DFT results

Q: What does PET-OMat-S (machine-learned potential) give for the B31 NiSi (110) surface (8.4 Å film)?
A: The surface energy per unit area is 1.71 J m⁻².

Q: What does DFT-PBEsol give for ordered VTa0.5Nb0.5O4 (Immm)?
A: The magnetic moment per atom is 0.32 Bohr magnetons per atom.